First-principles data

r2SCAN+SOC run on Ti2WRu [P4/mmm], (110) surface, 4.3 Å film finished: electronic DOS in a window of about ±0.2 eV centered on the Fermi energy = 1.206 states/eV per atom
DFT (PBEsol) run on rhombohedral Sr2CuGa [R3m] finished: electronic DOS in a window of about ±0.2 eV centered on the Fermi energy = 0.834 states/eV per atom, mean magnitude of the group velocity on the Fermi surface = 2.927 10⁵ m/s
DFT (r2SCAN) run on tetragonal ScPt2In [P4/mmm] finished: electronic DOS in a window of about ±0.2 eV centered on the Fermi energy = 0.406 states/eV per atom, mean magnitude of the group velocity on the Fermi surface = 6.058 10⁵ m/s
DFT (PBEsol) run on Sc5Si2Te2, (001) slab, ~11 Å thick, indexed on the ordered crystal's axes, outermost Sc replaced by Y finished: electronic DOS in a window of about ±0.2 eV centered on the Fermi energy = 0.963 states/eV per atom
DFT (r2SCAN) run on orthorhombic TiRh2 [Cmmm] finished: electronic DOS in a window of about ±0.2 eV centered on the Fermi energy = 0.650 states/eV per atom
r2SCAN+rVV10 run on hexagonal ordered V2In0.5Ga0.5C(11-20) [P-6m2], 4.4 Å thin film (remark: doubtful) finished: electronic DOS in a window of about ±0.2 eV centered on the Fermi energy = 0.417 states/eV per atom
vdW-DF2 run on orthorhombic Co4Ni3(100) [Immm], 6.1 Å thin film finished: electronic DOS in a window of about ±0.2 eV centered on the Fermi energy = 1.164 states/eV per atom, near-EF spin polarization = -69.95 %, largest on-site spin moment = 1.809 μB
DFT (r2SCAN) run on tetragonal Co5Si(101) [P4/mmm], 5.0 Å thin film finished: electronic DOS in a window of about ±0.2 eV centered on the Fermi energy = 0.800 states/eV per atom, near-EF spin polarization = -54.81 %, largest on-site spin moment = 2.106 μB
hybrid DFT (HSE06) run on hexagonal Y3CuAl3Si2(10-10) [P-62m], 5.9 Å thin film finished: electronic DOS in a window of about ±0.2 eV centered on the Fermi energy = 0.193 states/eV per atom
hybrid DFT (HSE06) run on tetragonal Hf5Zn3 [P4/mmm] finished: electronic DOS in a window of about ±0.2 eV centered on the Fermi energy = 0.487 states/eV per atom
hybrid DFT (HSE06) run on Ra2LuMoO6 [Fm-3m] finished: electronic DOS in a window of about ±0.2 eV centered on the Fermi energy = 0.341 states/eV per atom
DFT (LDA) run on ZrGaSe [P4/nmm], (100) surface, 7.3 Å film (remark: doubtful) finished: electronic DOS in a window of about ±0.2 eV centered on the Fermi energy = 0.532 states/eV per atom
DFT (PBEsol) run on orthorhombic ScSi [Pnma] finished: electronic DOS in a window of about ±0.2 eV centered on the Fermi energy = 0.502 states/eV per atom
DFT (PBEsol) run on tetragonal Ti2CoCu(110) [P4mm], 6.4 Å thin film finished: electronic DOS in a window of about ±0.2 eV centered on the Fermi energy = 1.089 states/eV per atom, largest on-site spin moment = 0.000 μB
r2SCAN+SOC run on trigonal PtCu2Al2(11-20) [P3m1], 6.1 Å thin film finished: electronic DOS in a window of about ±0.2 eV centered on the Fermi energy = 0.378 states/eV per atom
BEEF-vdW run on Ni4CuAl5 [P4/mmm], (101) surface, 8.5 Å film finished: electronic DOS in a window of about ±0.2 eV centered on the Fermi energy = 0.473 states/eV per atom